Within DFT-HSE06, Cr_Ga in zinc-blende GaP (F4̄3m) (charge 0, spin 3/2, about C3v symmetry, nucleus: Ga with 4 P at 2.35 to 2.36 Å, 3.96 Å from the atom with the most spin, mean of 3 alike) (remark: the isotropic part lacks core polarization) is found to have a Fermi contact term for ⁶⁹Ga of 38.2 MHz and a Ga-69 dipolar hyperfine constant A_dip (A∥ = A_iso + 2A_dip) of 2.03 MHz. the metathesis reaction CuI + SiH(CH₃)₃ → CuH + SiI(CH₃)₃ in the gas phase was studied in CCSD(T)//ωB97X-D3(BJ) (remark: not checked against measurements), where its ΔHr(T = 298 K) equals 61.5 kJ mol⁻¹. boron outdiffusion at silicon-terminated tetragonal WSi₂(112) (1.2 B atoms/nm², from the most stable subsurface site within 2.15 Å of the surface to the most stable surface site) was studied in BEEF-vdW on rescaled rev-vdW-DF2 geometries (remark: not checked against measurements), where its overall activation energy (no ZPE) equals 0.81 eV. Within DFT-HSE06, the Cl_C-Ti_Si associate in 4H-CSi (4H polytype, charge -1, spin 1, on the quasi-cubic site of C and the quasi-cubic site of Si, about Cs symmetry, nucleus: Si with 3 C at 1.82 to 1.84 Å and 1 Cl at 2.22 Å, 3.8 Å from the atom with the most spin, mean of 2 alike) (remark: the isotropic part lacks core polarization) is found to have an isotropic part of the ²⁹Si hyperfine tensor of -16.4 MHz and an anisotropic ²⁹Si hyperfine constant b (A∥ = a + 2b) of -1.56 MHz.